Computed values

Compound, Symmetry, Case, Method, Remark, Result
Hf3ZrC2, Pm, -1% uniaxial strain along [010], r2SCAN, -, largest Zr–ligand distance in the first coordination shell 2.324 angstrom; average Poisson strain 0.233 %
Zr2CoGe, P21/m, -1% biaxial strain in the (010) plane, r2SCAN, -, largest Zr–ligand distance in the first coordination shell 3.013 angstrom; εzz (z normal to the (010) plane) 1.108 %
ordered Hf₀.₂₅Zr₀.₇₅S₀.₇₅Se₁.₂₅, "Cm, No. 8", 8 GPa, r2SCAN+D3(BJ), -, largest Zr–ligand distance in the first coordination shell 2.647 angstrom; relative change in volume ΔV/V0 -13.79 %
ordered Hf₀.₅Zr₁.₅NiGeSi, "Cm, No. 8", 10 GPa, r2SCAN, -, largest Zr–ligand distance in the first coordination shell 3.374 angstrom; relative change in volume ΔV/V0 -5.399 %
HfOZr₂, "C2, No. 5", 3 GPa, r2SCAN, -, largest Zr–ligand distance in the first coordination shell 2.276 angstrom; relative change in volume ΔV/V0 -1.919 %
Zr2Ta2C3, C2/m, at 4.5 GPa, r2SCAN, -, largest Zr–ligand distance in the first coordination shell 2.349 angstrom; relative change in volume ΔV/V0 -1.971 %
Si₃Ti₂Zr₃, "Cmcm, No. 63", (100) in-plane biaxial strain of -0.5%, r2SCAN, -, largest Zr–ligand distance in the first coordination shell 3.063 angstrom
BSb₂Ti₂Zr₄, "Amm2, No. 38", (100) in-plane biaxial strain of +2%, r2SCAN, -, largest Zr–ligand distance in the first coordination shell 3.119 angstrom; εzz (z normal to the (100) plane) -1.876 %
TeZr₂, "Cmcm, No. 63", (010) in-plane biaxial strain of +3%, r2SCAN, -, largest Zr–ligand distance in the first coordination shell 3.264 angstrom; εzz (z normal to the (010) plane) -2.192 %
orthorhombic CaZrO3, Pnma, -, HSE06, -, largest Zr–ligand distance in the first coordination shell 2.100 angstrom
Hf₄S₂Se₁₀TiZr, "P1, No. 1", (001) in-plane biaxial strain of +1%, r2SCAN+D3(BJ), -, largest Zr–ligand distance in the first coordination shell 2.693 angstrom; εzz (z normal to the (001) plane) -0.470 %
Sc2Zr3Co2, C2/m, at 6 GPa, r2SCAN, -, largest Zr–ligand distance in the first coordination shell 2.721 angstrom; relative change in volume ΔV/V0 -5.512 %
Zr10CrW, P-1, +0.8% biaxial strain in the (001) plane, r2SCAN, doubtful: the result may have an error that comes from the set-up or the analysis, largest Zr–ligand distance in the first coordination shell 3.696 angstrom
Ag₃CuTi₄Zr₄, "Cm, No. 8", (010) in-plane biaxial strain of +1.5%, r2SCAN, -, largest Zr–ligand distance in the first coordination shell 3.144 angstrom; εzz (z normal to the (010) plane) -1.726 %
HfSe₆TiZr, "Cm, No. 8", +1% [100] uniaxial strain, HSE06+D3, -, largest Zr–ligand distance in the first coordination shell 2.703 angstrom; average Poisson strain -0.170 %
ordered Zr₀.₅Ti₀.₅Se₂, "P2/m, No. 10", (001) in-plane biaxial strain of -1%, r2SCAN+D3(BJ), -, largest Zr–ligand distance in the first coordination shell 2.669 angstrom; εzz (z normal to the (001) plane) 0.297 %
PtS₄Zr, "P2/m, No. 10", (100) in-plane biaxial strain of -1%, r2SCAN+D3(BJ), -, largest Zr–ligand distance in the first coordination shell 2.549 angstrom; εzz (z normal to the (100) plane) 0.831 %
MnP-type ZrTe, Pnma, -, r2SCAN, -, largest Zr–ligand distance in the first coordination shell 3.246 angstrom
ZrTa2Mo2C5, C2/m, +1% biaxial strain in the (100) plane, r2SCAN, -, largest Zr–ligand distance in the first coordination shell 2.314 angstrom; εzz (z normal to the (100) plane) -0.557 %
zirconium triselenide (ZrSe₃), "Cmcm, No. 63", (010) in-plane biaxial strain of -1%, r2SCAN+D3(BJ), -, largest Zr–ligand distance in the first coordination shell 2.857 angstrom; εzz (z normal to the (010) plane) 0.478 %
Mo₂S₈TaZr, "Pmm2, No. 25", (010) in-plane biaxial strain of -1%, r2SCAN+rVV10, -, largest Zr–ligand distance in the first coordination shell 2.583 angstrom; εzz (z normal to the (010) plane) 0.290 %
Co₂HfSc₂Zr₂, "P1, No. 1", -1% [100] uniaxial strain, r2SCAN, -, largest Zr–ligand distance in the first coordination shell 2.803 angstrom; average Poisson strain 0.332 %
ordered ZrTa₀.₅Nb₀.₅Ge, "Immm, No. 71", (001) in-plane biaxial strain of +1.2%, r2SCAN, -, largest Zr–ligand distance in the first coordination shell 2.835 angstrom; εzz (z normal to the (001) plane) -0.640 %
ordered Ti₀.₅Zr₀.₅N, "C2/m, No. 12", +0.8% [010] uniaxial strain, r2SCAN, -, largest Zr–ligand distance in the first coordination shell 2.295 angstrom; average Poisson strain -0.198 %
ordered Hf₀.₂₅Zr₀.₂₅Ti₀.₅NiSi, "Cm, No. 8", +2.4% [100] uniaxial strain, r2SCAN, -, largest Zr–ligand distance in the first coordination shell 3.171 angstrom
ordered Zr₀.₅Ti₁.₅B, "P1̄, No. 2", (100) in-plane biaxial strain of +0.75%, r2SCAN, -, largest Zr–ligand distance in the first coordination shell 2.554 angstrom; εzz (z normal to the (100) plane) -0.319 %
TlZr₅, "Cmmm, No. 65", -, r2SCAN, -, largest Zr–ligand distance in the first coordination shell 3.231 angstrom
Ni2ZrTi, C2/m, at 7.5 GPa, r2SCAN, -, largest Zr–ligand distance in the first coordination shell 2.658 angstrom; relative change in volume ΔV/V0 -4.405 %
NTi₃Zr₃, "P1, No. 1", -, r2SCAN, -, largest Zr–ligand distance in the first coordination shell 2.257 angstrom
ZrPd2NiSi4, Pm, +1.5% biaxial strain in the (100) plane, r2SCAN, -, largest Zr–ligand distance in the first coordination shell 3.264 angstrom; εzz (z normal to the (100) plane) -1.876 %
Ba₃O₉Ti₂Zr, "Pmm2, No. 25", 1.5 GPa, r2SCAN, -, largest Zr–ligand distance in the first coordination shell 2.133 angstrom; relative change in volume ΔV/V0 -1.026 %
orthorhombic lead(II) zirconate, -, (001) in-plane biaxial strain of +2%, HSE06, -, largest Zr–ligand distance in the first coordination shell 2.322 angstrom; εzz (z normal to the (001) plane) -1.240 %